ordered Sr0.5Ca0.5RuO3 [I-42m]
functional: DFT-r2SCAN
near-Fermi-level density of states (DOS, window half-width ≈ 0.4 eV): 0.291 states/eV per atom
spin polarisation near the Fermi level: -81.26 %
max. atomic spin moment ms: 1.110 Bohr magnetons

Cd2SnSe3 [P-3m1], neutral selenium-on-tin antisite defect (Se_{Sn}), supercell size: 24 atoms
functional: DFT (LDA)
near-Fermi-level density of states (DOS, window half-width ≈ 0.4 eV): 0.138 states/eV per atom

TiNb2TaSi4 [Pmm2], neutral silicon-on-titanium antisite defect (Si_{Ti}), supercell size: 32 atoms
functional: DFT-PBEsol
near-Fermi-level density of states (DOS, window half-width ≈ 0.4 eV): 0.486 states/eV per atom

AlBNP [Pmm2], carbon substituting for nitrogen (C_{N}), doped with 12.5% carbon
functional: DFT-PBEsol
remark: doubtful: the cells may differ in a second way, such as a distortion that only some of them made, so their differences needn't come from the stated change
near-Fermi-level density of states (DOS, window half-width ≈ 0.4 eV): 0.144 states/eV per atom

HfMoC [P3m1], zirconium substituting for hafnium (Zr_{Hf}), 1 of 9 replaced
functional: DFT-PBE
near-Fermi-level density of states (DOS, window half-width ≈ 0.4 eV): 0.618 states/eV per atom

TiN, sulfur substituting for nitrogen (S_{N}), 1 of 16 replaced
functional: DFT-PBE
near-Fermi-level density of states (DOS, window half-width ≈ 0.4 eV): 0.434 states/eV per atom

SrCu2O3 [Pmmn], N substituting for O (6-fold site), 8.33% N
functional: DFT-PBE
near-Fermi-level density of states (DOS, window half-width ≈ 0.4 eV): 0.347 states/eV per atom

YIrCoSi2 [I-4m2]
functional: DFT-PBE
near-Fermi-level density of states (DOS, window half-width ≈ 0.4 eV): 0.464 states/eV per atom